Simulation summary

At the DFT (r2SCAN) level, the gold silicide Au5Si3 (space group C2) shows a r.m.s. velocity on the Fermi surface of 4.62 10⁵ m/s, an a-axis plasma frequency of 3.45 eV, an unscreened plasma frequency along b of 2.86 eV and a c-axis plasma frequency of 1.85 eV. According to HSE06, on the structure from r2SCAN, Li2BeSi4C8 (space group Imm2) has a high-frequency dielectric constant (HSE06) of 4.18.